DFT results

| Crystal | Space group | Case | Functional | Remark | Result |
|---|---|---|---|---|---|
| slab model of the monoclinic Hf₀.₅Zr₀.₅O₂ (1̄11) surface (P21/c, free-standing, 6 cation layers) | - | Hf and Zr in alternate planes, 2×1 cell, bare, doped with 2 La for Hf and 1 O vacancy per 88 Å² cell, dopants in the second cation layer | r2SCAN+rVV10 | not checked against measurements | ΔE_sol(La) (hex. La₂O₃ in, monoclinic HfO₂ out) 1.022 eV per La; E_vac offset change vs. undoped film (dopant-side face − far face) -0.16 eV |
| hexagonal Ti₅Si₃ | P6₃/mcm, no. 193 | vanadium-on-Ti substitution, most favorable crystallographically distinct site, rich conditions limited only by the pure elements or spontaneous vacancies, no other intermetallics or compounds included | RPBE on r2SCAN geometries | not checked against measurements | dissolution energy of V from bulk V (Ti-rich) 0.07 eV; dissolution energy of V from bulk V (Si-rich) -1.13 eV |
| alpha-Al₂O₃ | - | Zn–H defect pair (Zn(Al)–Hᵢ), spin magnetic moments of 0 and 1 μB in charge states 0 and -1, respectively, metastable in charge state 0 | hybrid DFT (HSE06) | one charge is never the lowest (negative U); other motions may carry the capture; one vibration describes it poorly; from an extrapolated curve; such barriers missed their lab check, and real ones can be far lower | Eb (Marcus), hole capture, q = -1 0.40 eV |
| zinc-blende AlAs | F-43m | Cu on Al's site, in its lowest form at each charge | hybrid DFT (HSE06) | not checked against measurements | one third of the trace of the isotropic elastic dipole tensor, Tr(P)/3, in the -2 charge state with the Fermi energy at the valence-band edge (positive if the defect expands the lattice) -0.6 eV |